Calculated properties

Q: What does r2SCAN+rVV10 on r2SCAN geometries give for Rh interstitial in a-HfAl2O5 (charge +3, Fermi level at mid-gap, mean over cells' lowest sites) (remark: not checked against measurements; a learned potential made the glass; the glass settled further in some cells)?
A: The heat of solution relative to bulk Rh is 4.00 eV and the dissolution energy with respect to a free Rh atom is -1.79 eV.

Task: estimate the RPBE on r2SCAN geometries result for Sb in an interstitial position (Sb_{i}) in dinickel silicide in Pnma, No. 62 (remark: not checked against measurements; it pushes an atom of Si off its site).
Answer: heat of solution of Sb from bulk antimony 5.15 eV

Q: What does PBEsol on rescaled r2SCAN geometries give for F trapped at a vacancy of Nb in NbB2 in P6/mmm (F next to 1 B, host B displaced off the lattice sites, including the vacancy's formation, F taken from HF with release of H2, removed Nb referred to the pure element) (remark: not checked against measurements; the real crystal is probably full of vacancies, unlike this ideal one)?
A: The solution energy E_sol excluding zero-point energy is 4.59 eV and the ΔE_sol (with r2SCAN ZPE correction) is 4.57 eV.

Q: What does RPBE on r2SCAN geometries give for Sc on Ru's site in RuAl in Pm-3m (remark: not checked against measurements)?
A: The defect formation energy of dissolved Sc, chemical potentials fixed by bulk Sc and bulk Ru is 0.33 eV.